{"formula": "Rh2CuZn3", "sg": "#65", "xc": "r2SCAN", "bare plasma frequency ωpl [eV]": 4.78, "Fermi-surface rms average of vF [×10⁵ m/s]": 8.23, "ρλ [×10⁻¹⁶ Ω m²]": 18.6, "lowest free-carrier plasma energy [eV]": 4.45, "maximum plasma frequency [eV]": 5.00, "ρ × λ (best axis) [×10⁻¹⁶ Ω m²]": 16.8}
{"formula": "Mn3Pd12Cu", "sg": "#123", "xc": "r2SCAN", "cell volume per atom [Å3/atom]": 15}
{"formula": "C6H12MnO14P2", "sg": "#2", "xc": "r2SCAN+U+rVV10 shifted to the HSE06 gap", "principal refractive index at 589 nm (axis inclined 36° to c)": 1.53, "index of refraction at 589 nm along a principal axis tilted 42° from a": 1.62, "index of refraction at 589 nm along a principal axis tilted 19° from b": 1.79}
{"formula": "Ca2Al2O5 (dicalcium aluminate)", "sg": "#69", "xc": "r2SCAN shifted to the HSE06 gap", "refractive index along the a axis at 589 nm": 1.76, "refractive index along the b axis at 589 nm": 1.77, "index of refraction along c at a wavelength of 589 nm": 1.78}
{"formula": "In2IrO6", "sg": "P42/mnm", "xc": "r2SCAN", "rigidity modulus [GPa]": 62.5, "modulus of elasticity in tension [GPa]": 169, "Poisson's ratio": 0.35, "ρ [g/cm^3]": 7.79, "inverse volume compressibility [GPa]": 186, "universal anisotropy": 2.1}
{"formula": "Sr3P2 (strontium phosphide)", "sg": "#206", "xc": "HSE06", "calculated E_gap [eV]": 2.0}
{"formula": "LaAu2Ge", "sg": "P63/mmc", "xc": "r2SCAN", "unsigned quadrupole coupling constant (QCC) of Ge [MHz]": 37.7, "highest zero-field quadrupole resonance frequency of the Ge nuclei [MHz]": 6.29}
{"formula": "Ba2Ag2Au", "sg": "#12", "xc": "r2SCAN", "(ρλ)_max (worst transport axis) [×10⁻¹⁶ Ω m²]": 36.2}
{"formula": "Ho2OsGe2", "sg": "#12", "xc": "r2SCAN", "bulk modulus [GPa]": 114}
{"formula": "SrPd2P4", "sg": "Fddd", "xc": "r2SCAN", "bulk modulus [GPa]": 102}
{"formula": "VFeCoIr", "sg": "#47", "xc": "r2SCAN", "average partial charge on vanadium by Bader partitioning [e]": 1.15, "average partial charge on iron by Bader partitioning [e]": 0.26, "average partial charge on cobalt by Bader partitioning [e]": -0.13, "average partial charge on iridium by Bader partitioning [e]": -1.29}
{"formula": "Hf3Zr4P8", "sg": "#12", "xc": "r2SCAN", "mean atoms-in-molecules (AIM) basin volume for Hf [Å^3]": 13.2, "mean atoms-in-molecules (AIM) basin volume for Zr [Å^3]": 13.3, "mean atoms-in-molecules (AIM) basin volume for P [Å^3]": 24.4}